First-principles data

Cd2PtAg [No. 123], in the unit cell of Mg2PtAg
functional: r2SCAN-L
electronic DOS in a window of about ±0.2 eV centered on the Fermi energy: 0.360 states/eV per atom

HfPt5 [Cmmm]
functional: rev-vdW-DF2
remark: doubtful: it includes the strain energy of another functional's geometry
ΔHf: -0.76 eV/atom

YCuGe [P63mc], on the lattice of YAuGe
functional: LDA
electronic DOS in a window of about ±0.2 eV centered on the Fermi energy: 0.160 states/eV per atom

LuGaB2O6 [No. 148]
functional: PET-OMAD-S (machine-learned potential)
K0: 148 GPa